Calculated properties

At the GGA-PBEsol level, rutile TiO2 with 4 Hf for Ti in 8 formula units (one quasi-random cell, stress-free, space group Cm, the ideal rutile cell's axes a ≤ b) (remark: the same calculation in PBEsol on the r2SCAN+rVV10 structure missed its lab check) shows an optical relative permittivity parallel to a of 5.62, a bb component of the electronic dielectric tensor of 5.62 and a high-frequency dielectric constant along c of 6.56.